First-principles data

Within PBEsol, neutral Ga$_{As}$ (site 1 of 3) in monoclinic AlGa$_{7}$N$_{5}$As$_{3}$ (Cm) (supercell size: 32 atoms, reference: pure elements) (remark: doubtful: it relaxed to a cell whose proportions differ from the given one's by over 8%) is found to have a formation energy of 0.92 eV.
Within r²SCAN+D4, a neutral Zn-on-Hg antisite in Cd2HgZnS4 (I-4) (32-atom cell, from the pure elements) is found to have a formation energy of -1.44 eV.
Neutral Vac$_{Nb}$ in orthorhombic RhNbP (Pnma) (supercell size: 24 atoms, reference: pure elements) was studied in r²SCAN, where its formation energy equals 1.36 eV.
Within MS-PBEl, neutral Vac$_{Pd}$ (11-fold site) in hexagonal In$_{3}$AuPd$_{5}$ (P6$_{3}$/mcm) (supercell size: 36 atoms, reference: pure elements) (remark: doubtful: it includes the strain energy of another functional's geometry) is found to have a formation energy of 0.52 eV.
Within rMS-RPBEl, a neutral Ni-on-Ir antisite in Ti3Ir2NiInAl2 (Amm2) (27-atom cell, from the pure elements) (remark: doubtful: it includes the strain energy of another functional's geometry) is found to have a formation energy of 1.19 eV.
Within r²SCAN, neutral Vac$_{In}$ in tetragonal Bi$_{2}$InSr (P4/mmm) (supercell size: 32 atoms, reference: pure elements) (remark: doubtful) is found to have a formation energy of 0.14 eV.
Within r²SCAN, neutral Rh$_{Zr}$ in tetragonal RhTaZr$_{2}$ (P4/mmm) (supercell size: 32 atoms, reference: pure elements) is found to have a formation energy of 0.01 eV.
Neutral Vac$_{Zr}$ (15-fold site) in monoclinic InZr$_{3}$C (C2/m) (supercell size: 30 atoms, reference: pure elements) was studied in WC (remark: doubtful: it includes the strain energy of another functional's geometry), where its formation energy equals 4.62 eV.
Within OFR2, neutral Vac$_{O}$ (site 3 of 3) in monoclinic SnMn$_{4}$O$_{8}$ (C2/m) (supercell size: 26 atoms, reference: pure elements) (remark: not the ground state; doubtful: it includes the strain energy of another functional's geometry) is found to have a formation energy of 3.61 eV.
Within r²SCAN, neutral Sb$_{i}$ in cubic Ca$_{3}$SbBr$_{3}$ (Pm$\bar{3}$m) (supercell size: 28 atoms, reference: pure elements) is found to have a formation energy of 2.87 eV.
Within HSE06, neutral Vac$_{Mg}$ in tetragonal Pd$_{6}$MoMg (P4/mmm) (supercell size: 32 atoms, reference: pure elements) (remark: doubtful: it includes the strain energy of another functional's geometry) is found to have a formation energy of 3.42 eV.
A neutral vanadium-on-titanium antisite defect (site 2 of 4) in triclinic VTi$_{4}$ZrN$_{6}$ (P1) (supercell size: 36 atoms, reference: pure elements) was studied in HSE06 (remark: doubtful: it includes the strain energy of another functional's geometry), where its formation energy equals 1.40 eV.
Neutral Vac$_{O}$ (site 2 of 2) in rhombohedral MnPbMg$_{2}$O$_{6}$ (R3) (supercell size: 40 atoms, reference: pure elements) was studied in PBEsol, where its formation energy equals 1.91 eV.
Within r²SCAN, a neutral Ge-on-Pt antisite (next to 3 Ge, 5 Pt and 2 Si) in Pt6Ge3Si (C2/m) (30-atom cell, from the pure elements) (remark: doubtful) is found to have a formation energy of 1.91 eV.
Neutral Mg$_{Pd}$ (site 1 of 4) in tetragonal AuPd$_{9}$Mg$_{2}$ (P4/mmm) (supercell size: 24 atoms, reference: pure elements) was studied in r²SCAN+SOC, where its formation energy equals -1.62 eV.
Within rSCAN, neutral Sn$_{Bi}$ in rhombohedral BiSnIn$_{2}$Au$_{2}$ (R3m) (supercell size: 24 atoms, reference: pure elements) (remark: doubtful: it includes the strain energy of another functional's geometry) is found to have a formation energy of -0.19 eV.
Neutral Vac$_{N}$ (site 2 of 3) in trigonal Nb$_{3}$Ta$_{2}$C$_{2}$N$_{3}$ (P3m1) (supercell size: 40 atoms, reference: pure elements) was studied in HSE06 (remark: doubtful: it includes the strain energy of another functional's geometry), where its formation energy equals 3.76 eV.
A neutral O vacancy (next to 1 Ta and 2 V) in VTaO4 (I-4m2) (30-atom cell, from the pure elements) was studied in PBEsol, where its formation energy equals 5.31 eV.
A neutral Ca vacancy (site 1 of 4) in Ca4AuAgN2 (Pm) (32-atom cell, from the pure elements) was studied in r²SCAN (remark: doubtful), where its formation energy equals 4.23 eV.
Within PBEsol, a neutral Se vacancy (site 3 of 3) in Cd7S4Se3 (R3m) (42-atom cell, from the pure elements) is found to have a formation energy of 2.57 eV.
Within rMS-RPBEl, a neutral Li interstitial in TiRuSi (Pnma) (24-atom cell, from the pure elements) (remark: doubtful: it includes the strain energy of another functional's geometry) is found to have a formation energy of 2.57 eV.
Within LDA, a neutral Sb vacancy in a sheet of SbSe2 (48-atom cell, Se-rich) (remark: doubtful: it includes the strain energy of another functional's geometry) is found to have a formation energy of 2.44 eV.
Neutral Vac$_{F}$ in cubic PdTlF$_{3}$ (Pm$\bar{3}$m) (supercell size: 40 atoms, reference: pure elements) was studied in PET-MAD-S 1.6 (machine-learned potential), where its formation energy equals 3.12 eV.
Neutral Vac$_{Pt}$ (site 2 of 2) in trigonal Pt$_{3}$SnSe$_{8}$ (P$\bar{3}$m1) (supercell size: 36 atoms, reference: pure elements) was studied in SCAN+rVV10 (remark: doubtful: it includes the strain energy of another functional's geometry), where its formation energy equals 3.64 eV.